Crystal, Space group, Theory, Remark, Formation energy [eV/atom]
ScIrTiSi2, C2/m, vdW-DF2, doubtful: it includes the strain energy of another functional's geometry, -0.67
Al2Ga2STe5, Cm, DFT (LDA), doubtful: it includes the strain energy of another functional's geometry, -0.41
Cd3Hg3TeS3Se2, Cm, SevenNet-l3i5 (machine-learned potential), -, -0.38
HgMoF6, P63/mmc, vdW-DF2, -, -2.36